{"formula": "Nd5Al3Ti3O18", "sg": "C2/m", "xc": "HSE06 hybrid DFT", "volume [Å³/atom]": 11}
{"formula": "LaC9 (lanthanum carbide)", "sg": "Amm2, no. 38", "xc": "r2SCAN+rVV10", "volume [Å³/atom]": 11}
{"formula": "Pt3In5 intermetallic", "sg": "P4/nmm, no. 129", "xc": "r2SCAN meta-GGA", "volume [Å³/atom]": 21}
{"formula": "BaSm2WON4", "sg": "I4/mcm, no. 140", "xc": "r2SCAN meta-GGA", "volume [Å³/atom]": 15}